Compound & Space group & System & Method & Remark & Result \\
\hline
InGaZnO4 (IGZO) & P2/m & N_{O}, ordered alloy phase & PBE0 & - & metastable (2+/3+) triple donor level above the valence band 1.41 eV \\
monoclinic zirconia & - & Cl_{O}–N_{O} & DFT-r2SCAN & the host may rearrange around Cl_O–N_O(+2) & metastable (+/2+) double donor level above the valence band 1.31 eV \\
ferroelectric orthorhombic hafnium oxide & - & Sr_{Hf}–V_{O} & DFT-r2SCAN & the host may rearrange around Sr_Hf–v_O(+2) & metastable (+/2+) double donor level above the valence band -0.38 eV \\
4H-silicon carbide & - & As_{Si}–P_{C} & DFT-HSE06 & As_Si–P_C(+2) can rearrange into a lower defect & metastable (+/2+) double donor level above the valence band 2.57 eV; metastable (+/2+) double donor level below the conduction band 0.57 eV \\